Computed values

- Mg at the Mo(110)/Si-terminated 3C-SiC(111) coincidence interface, one impurity atom per 0.84 nm², near-coincidence match of 6:5 surface cells, in-plane rotation 19.5°, misfit accommodated by straining SiC 2.3% and 0.2%: r2SCAN meta-GGA (remark: not checked against measurements; an idealized interface, with no sites tried inside the SiC; includes a transfer of charge that parted faces wouldn't have) E_seg,FS (solute, bulk Mo substitutional site to SiC fracture surface, negative if bound) -1.74 eV
- Zr solute at the Σ13 (510)/[001] symmetrical tilt grain boundary of bcc Mo, Γ = 1/0.76 atoms/nm²: r2SCAN meta-GGA (remark: not checked against measurements) E_seg^FS (substitutional site in bulk Mo → most stable site on either fracture surface, negative = bound) -1.33 eV
- Pt at the coincidence interface of Mo(110) with bcc Ta(110), one solute atom per 0.63 nm², matched at 9:8 surface cells, rotated by 19.5°, Ta strained by 1.1% and 1.1%: r2SCAN meta-GGA (remark: not checked against measurements; an idealized interface, with no sites tried inside the Ta; an atom of the conductor has entered the other material) free-surface segregation energy in molybdenum, solute on the Mo fracture surface, referenced to a bulk substitutional site (negative if bound) -2.04 eV